Computed values

DFT-r2SCAN predicts that SnAlZn$_{2}$Au$_{4}$ (R$\bar{3}$m) has a Sn 5s orbital occupancy per atom of 1.8, a band center ε_5s − E$_{F}$ of occupied Sn states of -6.90 eV, a Sn 5p orbital occupancy per atom of 2.9 and a band center ε_5p − E$_{F}$ of occupied Sn states of -3.38 eV.
r²SCAN+rVV10 shifted to the HSE06 gap gives HfAu$_{2}$Te$_{3}$ (C2/m) a refractive index n (λ → ∞) of 3.80, an electronic dielectric constant of 14.5, a n at 589 nm of 4.16, a birefringence Δn at long wavelengths of 0.295, a double refraction for 589 nm light of 0.432 and an optical absorption edge at 1 μm⁻¹ (direct transitions only) of 1.11 eV.